Compound & Symmetry & System & Method & RPA-corrected barium vacancy formation energy [eV] \\
\hline
BaPtAl₆ & P4/mmm, No. 123 & neutral Ba vacancy defect (Vac_Ba) & r²SCAN with the RPA's correction & 3.45 \\